Calculated properties

We ran r2SCANh on monoclinic Ga2AlInAs2Sb2 (Cm) and found that its calculated bandgap is 0.95 eV. When a sheet of CdGeBr4 (C2/m) (1 layer) is calculated with HSE12s, the calculated bandgap is 3.64 eV. When orthorhombic ZrTa$_{5}$Mo$_{6}$ (#71) is calculated with HSE06 hybrid DFT, the calculated bandgap is 0.00 eV. We ran HSE06 hybrid DFT on a (001)-oriented slab of RuInO$_{4}$ (around 8 Å in thickness, indices relative to the ordered structure's axes) (remark: not the ground state; doubtful) and found that its calculated bandgap is 1.61 eV. When Mo3PtSe4Te4 (R3m) is calculated with HSE06 hybrid DFT, the calculated bandgap is 0.00 eV. We ran DFT (PBEsol) on the (001) surface of monoclinic MgAg$_{8}$In$_{2}$ (#12) (12.6 Å thick film) and found that its calculated bandgap is 0.00 eV. We ran r2SCAN+SOC on the (001) surface of triclinic SnHgS$_{2}$ (#2) (9.2 Å thick film) and found that its calculated bandgap is 0.38 eV. We ran r2SCAN meta-GGA on the (010) surface of orthorhombic SrPd$_{2}$Al (#59) (10.3 Å thick film) and found that its calculated bandgap is 0.00 eV. We ran rVV10 on an ultrathin sheet of rhombohedral InS (#166) (2L) and found that its calculated bandgap is 1.00 eV. In the lab, bulk InS (orthorhombic, Pnnm) shows a band gap of 1.9 eV. When HfAu4Ga (Cmmm) is calculated with DFT (PBEsol), the calculated bandgap is 0.00 eV. We ran sX-LDA on CSi4 (Imm2) and found that its calculated bandgap is 0.00 eV. In experiments on Si0.8C0.2 (alloy, amorphous), the band gap is 2.0 eV (film, plasma-deposited from SiH4 and C2H4). We ran r2SCAN+SOC on the (010) surface of orthorhombic Sr$_{2}$CaAu (#62) (15.5 Å thick film) and found that its calculated bandgap is 0.00 eV.